DFT results

Compound & Symmetry & Functional & Electron mean free path λ at room temperature (r2SCAN) [nm] \\
\hline
tetragonal SnZrDy & P4/nmm & phonons alone in r2SCAN, at 300 K & 4.7 \\
tetragonal Cd$_3$Ba$_4$Na & P4/mmm & phonons alone in r2SCAN, at 300 K & 4.7 \\
Sc2RuZn3 & R-3m & phonons alone in r2SCAN, at 300 K & 4.9 \\
Zr4N5 & C2/m & phonons alone in r2SCAN, at 300 K & 3.8 \\
monoclinic IrW$_5$Ta$_6$ & C2/m & phonons alone in r2SCAN, at 300 K & 18.2 \\
Sc4AsTe3 & Cmmm & phonons alone in r2SCAN, at 300 K & 5.4 \\
orthorhombic AlIr$_3$Sc$_2$ & Cmmm & phonons alone in r2SCAN, at 300 K & 150.9 \\
tetragonal Hf$_4$MgN$_5$ & I4/m & phonons alone in r2SCAN, at 300 K & 7.4 \\